Simulation summary

Within transition-state theory on rev-vdW-DF2//r²SCAN+rVV10, the reaction aniline → NHPh* + H* (by N-H scission, with the H going to the surface's N) on bare TiN(100) (1.16 nm² cell, gas at 10 Pa) (remark: this method missed its lab check on sticking probabilities; the product can fall back, so it assumes a further step that takes 1 s; with estimated vibrations) is found to have a log10 of the net turnover frequency in s⁻¹ at 150 °C, neglecting competing reactions of -8.7, a log10 of the net turnover frequency in s⁻¹ at 250 °C, neglecting competing reactions of -9.6, a log10 of the net turnover frequency in s⁻¹ at 350 °C, neglecting competing reactions of -10.3 and a log10 of the net turnover frequency in s⁻¹ at 450 °C, neglecting competing reactions of -10.7.